{"compound": "CO on a fluorinated rutile SnO₂(110) slab with 4.7 terminal and 4.7 bridging F per square nanometre", "system": "molecularly adsorbed at 0.78 per nm²", "method": "ωB97M-V//r²SCAN+rVV10", "remark": "not checked against measurements; depends on the slab's thickness", "Ead (negative values indicate attraction to the surface) [eV]": -0.22}
{"compound": "EtOH adsorbed on Si(100)-(2×1), with one F on each dimer atom", "system": "molecularly adsorbed at 0.85 per nm²", "method": "HSE06-D3//r²SCAN+rVV10", "remark": "not checked against measurements", "Ead (negative values indicate attraction to the surface) [eV]": -0.52}
{"compound": "adsorbed HNiPr₂ on alpha-cristobalite SiO₂(101), 4.9 single SiOH/nm²", "system": "molecularly adsorbed at 0.61 per nm²", "method": "rev-vdW-DF2//r²SCAN+rVV10", "remark": "the same calculation in r2SCAN+rVV10 missed its lab check", "Ead (negative values indicate attraction to the surface) [eV]": -0.95}
{"compound": "CpH adsorbed on Si-terminated hexagonal MoSi2(10-11)", "method": "RPBE//rev-vdW-DF2", "remark": "the same calculation in rev-vdW-DF2 missed its lab check", "adsorption energy, with more negative values meaning stronger binding [eV]": -0.42, "E_form using CH₄ gas and H₂ gas as references [eV]": 6.08}
{"compound": "AlCl3 adsorbed on bare β-Si3N4(0001)", "system": "coverage 0.67 per nm², intact", "method": "RPA@PBEsol//r²SCAN+rVV10", "remark": "not checked against measurements; counts from the monomer, though the vapour can be largely dimers; the surface is metastable, as it has a lower form; at best metastable, as a reacted form is lower in r2SCAN+rVV10", "Ead (negative values indicate attraction to the surface) [eV]": -3.93}
{"compound": "atomic H adsorbed on hydroxylated α-Al2O3(0001), with 5.1 terminal OH and 5.1 bridging OH per nm²", "system": "at an adsorbate coverage of 0.73 per square nanometre", "method": "HSE06-D3//r²SCAN+rVV10", "remark": "not checked against measurements", "Ead (negative values indicate attraction to the surface) [eV]": -0.08, "adsorption energy referenced to half a gas-phase H₂ molecule [eV]": 2.19}
{"compound": "chlorotrimethylsilane on the clean Cu(100) surface", "system": "molecularly adsorbed at 0.99 per nm²", "method": "vdW-DF2", "remark": "the same calculation in r2SCAN+rVV10 missed its lab check", "Ead (negative values indicate attraction to the surface) [eV]": -0.41}
{"compound": "CH₃OH on the Si-terminated (021) facet of TiSi₂ in the C49 structure (axis convention a < c < b)", "method": "rev-vdW-DF2", "remark": "this method missed its lab check", "adsorption energy, with more negative values meaning stronger binding [eV]": -0.51, "E_form (ref. CH₄(g), H₂O(g), H₂(g)) [eV]": 0.67}
{"compound": "H₂O on an otherwise clean Ta(110) surface", "system": "molecularly adsorbed at 0.81 per nm²", "method": "rev-vdW-DF2", "remark": "the same calculation in r2SCAN+rVV10 missed its lab check; at best metastable, as a reacted form is lower in r2SCAN+rVV10", "Ead (negative values indicate attraction to the surface) [eV]": -0.69}
{"compound": "SiO(ads) on NiSi₂(111) with Si termination", "method": "optB88-vdW//rev-vdW-DF2", "remark": "the same calculation in rev-vdW-DF2 missed its lab check", "adsorption energy, with more negative values meaning stronger binding [eV]": -2.53, "E_form (ref. H₂O(g), SiH₄(g), H₂(g)) [eV]": -1.30}
{"compound": "PH₃ on fluorinated β-Ga₂O₃(010) (2.9 terminal F and 8.7 bridging F per nm²)", "system": "molecularly adsorbed at 0.73 per nm²", "method": "HSE06-D3//r²SCAN+rVV10", "remark": "not checked against measurements; the surface is metastable, as it has a lower form; a bond of the surface opens", "Ead (negative values indicate attraction to the surface) [eV]": -1.50}
{"compound": "Si(OEt)4 adsorbed on fluorinated monoclinic ZrO2(-111), with 18.0 F per nm²", "system": "molecularly adsorbed at 0.75 per nm²", "method": "HSE06-D3//r²SCAN+rVV10", "remark": "not checked against measurements; the surface is metastable, as it has a lower form; a bond of the surface opens", "Ead (negative values indicate attraction to the surface) [eV]": -1.97}